Computed values

formula & symmetry & system & theory & remark & result \\
\hline
adsorbed CH$_{3}$C(O)NCH on Rh(111) & - & - & r2SCAN+rVV10//rev-vdW-DF2 & the same calculation in rev-vdW-DF2 missed its lab check; some starts fell apart, so it may be short-lived; the slab's lower magnetic state isn't used & formation energy (against CH4(g), NH3(g), H2O(g) and H2(g)) 3.36 eV \\
zinc-blende SiGe & F-43m & Fe on Si's site, an ordered alloy, net spin 4 μB at charge 0 and 5 μB at charge -1 & HSE & the spin is unsure; such barriers missed their lab check, and real ones can be far lower & Marcus capture barrier (hole capture at charge -1) 0.12 eV \\
rutile TiO2 with 2 Nd for Ti and 1 O vacancy in 8 formula units & - & lowest arrangement found, stress-free, space group P1, the ideal rutile cell's axes a ≤ b & PBEsol on r2SCAN+rVV10 geometries & this method missed its lab check; the rutile cell is partly reconstructed & optical permittivity along a 4.95; optical permittivity along b 5.08; optical permittivity along c 5.46 \\
bare anatase TiO2(101) & - & reaction Ti* + SiCl4(g) → [1 Si in Ti's place]* + TiCl4(g) at a top Ti atom (originally bonded to 5 O), 1.55 nm² cell & RPBE//r2SCAN+rVV10 & not checked against measurements & reaction energy of the conversion -0.11 eV \\
beta-Si$_{3}$N$_{4}$ & #176 & interstitial tantalum atom, charge -2, spin 1/2, about C1 symmetry, nucleus: Si with 4 N at 1.83 to 1.93 Å, 2.85 Å from the atom with the most spin & r2SCAN on HSE06 geometries & a lower, rearranged state exists; the isotropic part lacks core polarization & isotropic ²⁹Si hyperfine coupling a 31.4 MHz; axial ²⁹Si hyperfine coupling b (A∥ = a + 2b) 1.23 MHz \\
Pt(111) whose terrace holds 3.7 F atoms per nm² & - & etch step *PtF3 + *F → PtF4(g) (the Pt is an adatom, and takes F from the terrace), 1.07 nm² cell & r2SCAN+rVV10 & its electronic state is in doubt & zero-point correction to the activation barrier -0.02 eV \\
Si–O bond cleavage in Si(OH)$_{3}$-OGa(OH)$_{2}$(H$_{2}$O) (gallium silicate cluster model) by H$_{3}$PO$_{4}$ in aqueous solution & - & 3 further explicit waters, etchant at 1 mol/L, associative path & ωB97M-V/SMD//B3LYP-D4 & this method missed its lab check; includes the metal's uptake of water; the metal may hold too few waters; forms with a further bridge, which can be much lower, were left out & electronic energy of the reactant complex relative to the separated reactants -110.7 kJ/mol; electronic energy of the first transition state relative to the separated reactants (Si-O forms and 2 H transfers) -38.1 kJ/mol; electronic energy of the intermediate relative to the separated reactants (adduct) -60.8 kJ/mol; electronic energy of the second transition state relative to the separated reactants (Si-O breaks) -52.3 kJ/mol; electronic energy of the product complex relative to the separated reactants -79.7 kJ/mol \\
adsorbed H$_{2}$O on bare Ni(100) & - & coverage 1.04 per nm², intact & r2SCAN+rVV10 & - & net Bader charge on the adsorbate 0.02 e; work function change on adsorption -0.94 eV; magnitude of the adsorbate's Hirshfeld spin moment 0.02 μB \\